crystal	case	theory	remark	result
the transition state of the gas-phase protolysis Al(C2H5)3 + CH3CH2OH → Al(CH3CH2O)(C2H5)2 + C2H6	singlet path	ωB97X-D3(BJ)	-	bond-breaking Al···C distance 2.13 Å; Al-C Mayer bond order (breaking bond) 0.67; bond-breaking H···O distance 1.17 Å; H-O Mayer bond order (breaking bond) 0.50; Al···O separation in the nascent bond 1.89 Å; Mayer bond order (MBO) of the Al–O bond being formed 0.58
an O vacancy near the interface of HfO2 on Ga-terminated GaAs(001)	0.4 Å into the amorphous HfO2 from interface 2, the lower cation-terminated (001) face of GaAs against HfO2, at a site bonded to 2 Ga + 1 Hf	HSE06	one site in one model	total spin magnetisation in charge state -2 0.00 μB; shortest Ga–Hf separation across the vacancy, charge state -2 3.76 Å
Al-site-doped AlP (F-43m) with 3.8×10²⁰ Be atoms per cm³ (1.56% of that sublattice)	periodic array of neutral dopants, at the undoped r2SCAN lattice, site symmetry -43m	r2SCAN	not checked against measurements	mean bond distance between the beryllium atom and its first neighbours 2.239 Å; distance of Be from the ideal lattice position 0.00 Å; mean bond distance between the atom to be replaced and its first neighbours in the perfect host crystal 2.372 Å
amorphous In-Ga-Zn-O (In:Ga:Zn = 1:3:2)	Zn atom (bonded to 4 O; 2.50 Å from the defect) at interstitial H (charge -1; as a hydroxyl; nearest metals Ga at 2.4 Å, Zn at 2.5 Å, In at 2.6 Å, Zn at 2.8 Å and Zn at 2.8 Å)	HSE06 on r2SCAN geometries	such values missed their lab check; a learned potential made the glass; metals trap two of the electrons, and in HSE06 such forms are almost never as stable as charge +1	⁶⁷Zn NMR quadrupolar coupling parameter C_Q -29.5 MHz